DFT results

With r2SCAN+rVV10, we obtain for CrSCl in Pmmn an exfoliation energy of 15.9 meV/Å².
With r2SCAN+rVV10, we obtain for rhombohedral Bi2Te3 in R-3m, No. 166 an exfoliation energy of 18.6 meV/Å², a depth of a free layer's highest filled level below the vacuum's of 5.635 eV, a net moment of a free layer of 0 μB per nm², a theoretical excess of a free layer's least direct gap over its band gap of 0.19 eV and a theoretical excess of a free layer's band gap over the crystal's of 0.61 eV.
With r2SCAN+rVV10, we obtain for ReLi2Br6 in R-3, No. 148 an exfoliation energy of 12.9 meV/Å².
Calculations on Zr2NiTe4 in P-3m1, No. 164 with r2SCAN+rVV10 yield an exfoliation energy of 24.3 meV/Å² and an exfoliation energy without the dispersion term of 6.13 meV/Å².
With vdW-DF-cx, we obtain for merenskyite (PdTe2) an exfoliation energy of 48.5 meV/Å².
Calculations on Ga2SeS in Pnma, No. 62 with r2SCAN+D4 yield an exfoliation energy of 14.5 meV/Å².
With r2SCAN+rVV10, we obtain for TiS3 in P2_1/m, No. 11 an exfoliation energy of 22.2 meV/Å².
Calculations on MnCr2O8 in C2/m with r2SCAN+rVV10 yield an exfoliation energy of 17.4 meV/Å².
Calculations on PdNb2Se6 in C2/m, No. 12 with r2SCAN+rVV10 yield an exfoliation energy of 22.99 meV/Å².
With r2SCAN+rVV10, we obtain for trigonal GeSb2Te4 an exfoliation energy of 20.3 meV/Å² and an exfoliation energy without the dispersion term of 4.99 meV/Å².
With r2SCAN+rVV10, we obtain for ZnSb2Te4 in R-3m, No. 166 an exfoliation energy of 20.3 meV/Å².
Calculations on Ta6TeSe2 in C2/m, No. 12 with r2SCAN+D4 yield an exfoliation energy of 21.9 meV/Å² and an exfoliation energy without the dispersion term of 7.09 meV/Å².
Calculations on V3O8H in P2_1/m, No. 11 with r2SCAN+rVV10 yield an exfoliation energy of 23.79 meV/Å².
Calculations on Fe2Al2S5 in P2/c with r2SCAN+rVV10 yield an exfoliation energy of 16.0 meV/Å² and an exfoliation energy without the dispersion term of 2.57 meV/Å².
With r2SCAN+rVV10, we obtain for InGeTe in R-3m, No. 166 (orbitals: Ge In Te) an exfoliation energy of 16.0 meV/Å², a share of Ge s at the top of a free layer's filled states of 0.00 %, a share of Ge p at the top of a free layer's filled states of 27 %, a share of In s at the top of a free layer's filled states of 8 %, a share of In p at the top of a free layer's filled states of 12 % and a share of Te s at the top of a free layer's filled states of 0.00 %.
With r2SCAN+rVV10, we obtain for TbB in R-3m, No. 166 an exfoliation energy of 123.48 meV/Å².
Calculations on TaTe5 in Cmcm, No. 63 with r2SCAN+D4 yield an exfoliation energy of 14.49 meV/Å².
With optB88-vdW, we obtain for WSeS in P-3m1, No. 164 an exfoliation energy of 24.8 meV/Å².
Calculations on 1T-VSe2 with r2SCAN+rVV10 yield an exfoliation energy of 22.93 meV/Å².
With r2SCAN+rVV10, we obtain for CuI3 in P-1, No. 2 an exfoliation energy of 17.1 meV/Å².
With r2SCAN+rVV10, we obtain for InScTe3 in Cmc2_1, No. 36 (orbitals: In Sc Te) an exfoliation energy of 16.5 meV/Å², a share of In s at the top of a free layer's filled states of 0.00 %, a share of In p at the top of a free layer's filled states of 1 %, a share of Sc s at the top of a free layer's filled states of 0.00 %, a share of Sc d at the top of a free layer's filled states of 0.00 % and a share of Te s at the top of a free layer's filled states of 0.00 %.
With r2SCAN+rVV10, we obtain for SiSeS in P2_1/c, No. 14 an exfoliation energy of 13.1 meV/Å².
With r2SCAN+D4, we obtain for AgSb2Te4 in R-3m, No. 166 an exfoliation energy of 18.5 meV/Å².
With r2SCAN+rVV10, we obtain for SnSbTe3 in R3m, No. 160 an exfoliation energy of 21.8 meV/Å² and an exfoliation energy without the dispersion term of 6.38 meV/Å².